## amorphous oxide with a metal composition of In:Ga:Zn = 3:1:1, O atom (bonded to 2 In, 1 Ga and 1 Zn; 3.90 Å from the defect) at interstitial H (charge -1; as a hydroxyl; nearest metals Zn at 2.5 Å, Ga at 2.5 Å, Zn at 2.5 Å, In at 2.6 Å and In at 2.8 Å)
LAK on r2SCAN geometries results
remark: such values missed their lab check; a learned potential made the glass; it may ionize in a larger cell; metals trap two of the electrons, and in HSE06 such forms are almost never as stable as charge +1; includes a lasting rearrangement of the glass
oxygen-17 quadrupolar coupling C_Q: -1.93 MHz

## Rh [Fm-3m], F_i, most stable site, F next to 4 Rh, F taken from F2 gas
DFT (r2SCAN) results
remark: not checked against measurements
energy of solution ΔE_sol (ZPE not included): 2.36 eV
heat of solution with zero-point correction: 2.41 eV